Calculated properties

Formula; Case; Theory; Remark; Electronic energy change from the isolated reactants to intermediate 3 (adduct) [kJ mol⁻¹]; Electronic energy of TS4 (Si–O bond cleavage) relative to the separated reactants [kJ mol⁻¹]; E_elec(PC) rel. to isolated reactants [kJ mol⁻¹]
wet-etch step in which HF in water breaks the Si-O bond of the SiO2 cluster model Si(OH)2F-OSi(OH)3; microsolvated with 1 extra H2O, 1 mol·L⁻¹ etchant, associative (via adduct); ωB97M-V/SMD//B3LYP-D4; this method missed its lab check; -23.9; -21.4; -43.3